compound & symmetry & theory & transverse speed of sound in a polycrystal [km/s] & elastic Debye temperature [K] \\
\hline
GaAl$_{2}$B$_{2}$N$_{5}$ & No. 44 & optPBE-vdW & 6.231 & 993.0 \\